Within HSE12, Cs₂BaPb₂Te₄ (C2/m, No. 12) (+3.6% shear strain between [001] and [010]) is found to have a calculated electronic band gap of 1.55 eV.
AgCuSn (I4/mmm) was studied in PBEsol+D3(BJ), where its calculated electronic band gap equals 0.00 eV.
Within hybrid DFT (HSE06), rhombohedral BiAlO₃ is found to have a calculated electronic band gap of 4.02 eV.
GaAl2P3 (P3m1) was studied in WC, where its calculated electronic band gap equals 1.43 eV.
K₃TeO₃F₃ (R3, No. 146) (+3% biaxial strain in the (0001) plane) was studied in hybrid DFT (HSE06), where its calculated electronic band gap equals 4.63 eV.
NaAlTiSe₄ (I4̄, No. 82) was studied in hybrid DFT (HSE06), where its calculated electronic band gap equals 2.51 eV.
Within hybrid DFT (HSE06), Ag₂ScAlO₄ (P2/m, No. 10) is found to have a calculated electronic band gap of 3.00 eV.
InN (P4₂/mnm, No. 136) (-1.5% biaxial strain in the (001) plane) was studied in B3PW91, where its calculated electronic band gap equals 1.14 eV. Measurements on unstrained InN (wurtzite, P63mc) find a band gap of 0.69 eV (0 K).
Within HSEsol, Zr₂MoGe₆ (C222, No. 21) is found to have a calculated electronic band gap of 0.00 eV.
TaTcIrAl (P-43m) was studied in MS1, where its calculated electronic band gap equals 0.00 eV.
Within SOGGA, Ga₇N₃P₃As (Imm2, No. 44) is found to have a calculated electronic band gap of 0.00 eV.
Within DFT (r2SCAN), BaAuAg (C2/m) (-0.75% uniaxial strain along [100]) is found to have a calculated electronic band gap of 0.00 eV.
Within HSE06+D3, YZnPSe (R-3m) is found to have a calculated electronic band gap of 1.54 eV.
Within hybrid DFT (HSE06), FeCoSi (Pnma, No. 62) (at 5 GPa) is found to have a calculated electronic band gap of 0.00 eV.
ZnMgAsO4F (C2/c) was studied in hybrid DFT (HSE06), where its calculated electronic band gap equals 4.76 eV.
Within GW (G0W0 from HSE06), β-acetonitrile (C2H3N) (Cmc21) (at 2 GPa) is found to have a calculated electronic band gap of 10.50 eV.
Within hybrid DFT (HSE06), Co4ZnGa3 (P4/mmm) is found to have a calculated electronic band gap of 0.00 eV.
Within GW (G0W0 from r²SCAN), Sr₂OsBiO₆ (R3̄, No. 148) (on the lattice of Ba2OsBiO6) is found to have a calculated electronic band gap of 1.62 eV.
SnMoSe₄ (Cm, No. 8) (at 4 GPa) was studied in hybrid DFT (HSE06), where its calculated electronic band gap equals 0.00 eV.
MnB4 (Immm) was studied in TM, where its calculated electronic band gap equals 0.00 eV.
Cs₃Na₃P₂ (P3m1, No. 156) was studied in PBE0, where its calculated electronic band gap equals 0.78 eV.
Within HSE06+D3(BJ), CH3Cl (P21/c) (at 4 GPa) is found to have a calculated electronic band gap of 6.97 eV.
Within hybrid DFT (HSE06), BaB2GeO6 (R-3) is found to have a calculated electronic band gap of 6.17 eV.
Within hybrid DFT (HSE06), MgCd₂Te₃ (C222, No. 21) (C222 order with 13% unlike pairs) is found to have a calculated electronic band gap of 1.46 eV.
L12 VPd₃ (spins tetrahedral) was studied in DFT (LDA), where its calculated electronic band gap equals 0.00 eV.
Within DFT (LDA), C₂N₂O₆S₂ (C2/c, No. 15) (at 1.5 GPa) is found to have a calculated electronic band gap of 3.65 eV.
Within r²SCAN+D3(BJ), C₈H₁₂O₄ (P1̄, No. 2) (at 8 GPa) is found to have a calculated electronic band gap of 3.42 eV.
AuGe4GaSb4 (P2) (at 3 GPa) was studied in WC, where its calculated electronic band gap equals 0.00 eV.
Within DFT (LDA), infinite-layer LaNiO₂ (+2.4% uniaxial strain along [001], other dimensions held) is found to have a calculated electronic band gap of 0.00 eV.
C₁₀H₄Cl₄N₂O₂ (C2/c, No. 15) was studied in DFT (LDA), where its calculated electronic band gap equals 2.31 eV.
Within HSE06+D3(BJ), As₂TeSeBr₂ (Pm, No. 6) (Pm order with 46% unlike pairs) is found to have a calculated electronic band gap of 1.40 eV.
NbSnS₂Se₂ (P3̄m1, No. 164) (-0.5% biaxial strain in the (0001) plane) was studied in DFT (r2SCAN), where its calculated electronic band gap equals 0.00 eV.